First-principles data

Within BEEF-vdW, an Y6BiSe5(010) slab (C2/m) (18.4 Å film) is found to have a work function of 3.14 eV.
a MoAlSb(100) slab (I4mm) (5.2 Å film) was studied in PBEsol, where its work function equals 4.43 eV.
Within r2SCAN, a thin (11-20)-oriented layer of NiAuSnSb (about 10 Å thick (on the ordered crystal's own axes), with In for the outermost Sn) is found to have a work function of 4.59 eV.
Within TASK, an AgAl(100) slab (P4/nmm) (4.3 Å film) is found to have a work function of 3.97 eV.
Within SG4, a Pd3Te2(0001) slab (R32) (10.6 Å film) is found to have a work function of 4.90 eV.
Within PBEsol, a thin (101)-oriented layer of W2Cr (about 12 Å thick ({310} on the underlying cubic axes), with Si for the outermost W) is found to have a work function of 4.59 eV.
a HfAuIn(11-20) slab (P-6m2) (7.0 Å film) was studied in r2SCAN+rVV10, where its work function equals 4.47 eV.
a Co2Cu2Al(101) slab (I4/mmm) (8.2 Å film) was studied in HSE06 (remark: doubtful), where its work function equals 4.24 eV.